{"formula": "MgCd5STe5", "sg": "P3m1", "case": "neutral S-on-Te antisite (site 2 of 5), 36-atom cell, from the pure elements", "xc": "SevenNet-0 (machine-learned potential)", "defect formation enthalpy ΔHf [eV]": -0.27}